DFT results

| Formula | Symmetry | Case | observed | Functional | Remark | Result |
|---|---|---|---|---|---|---|
| Br3Mg3P | Pm, No. 6 | - | - | PBEsol+D3(BJ) | doubtful: it includes the strain energy of another functional's geometry | formation energy per atom -1.2 eV/atom |
| Pb4GeS3Se2 | I4mm | - | - | DFT (r2SCAN) | - | volume per atom 27 Å³ per atom |
| GaHf2Mn3 | R-3m, No. 166 | (0001) in-plane biaxial strain of +0.5% | - | PET-OMat-S (machine-learned potential) | - | wavenumber of the lowest-lying optical phonon at the Brillouin zone centre (negative if imaginary) 117.9 cm-1 |
| ferroelectric LiTaO3 | R3c | at 15 GPa | LiTaO3 (R3c) at ambient pressure: refractive index 2.14 (single crystal) | HSE06+BSE | - | binding energy of the first direct exciton 0.568 eV; excitation energy of the lowest-lying bright excitonic state 5.292 eV; BSE refractive index at 589 nm 2.293 |
| Hg4MgSSeTe3 | Cm, No. 8 | - | - | PET-MAD-S 1.6+D3(BJ) (machine-learned potential) | - | G_Hill 13.35 GPa; VRH-averaged elastic modulus E 36.40 GPa; Poisson's ratio (Voigt–Reuss–Hill average) 0.363; longitudinal acoustic velocity (polycrystalline average) 2.958 km s⁻¹; transverse acoustic velocity vT in polycrystalline form 1.373 km s⁻¹; θD^el 146.6 K |
| Zn3NCl2I | Pm | - | - | GLLB-SC | - | average electron effective mass 0.30 m₀ |
| LiMgSc4 | P-1, No. 2 | - | - | DFT (r2SCAN) | - | ρ 2.499 g/cc; unit-cell edge length a 6.204 Å; b-axis length 6.206 Å; cell parameter along the c axis 8.219 Å |
| S3Se4Sn8Te | R3m, No. 160 | - | - | DFT (PBEsol) | - | G_Hill 31.32 GPa; VRH-averaged elastic modulus E 79.27 GPa; C11 97.09 GPa; C12 29.81 GPa; C13 43.89 GPa; C33 78.34 GPa |